CoFe [R-3m] | DFT (LDA) (remark: doubtful: it includes the strain energy of another functional's geometry) | energy relative to the Cmmm structure: 66.27 meV/atom
CoAg [R-3m] | EAM (force field) | energy relative to the Cmmm structure: -58.77 meV/atom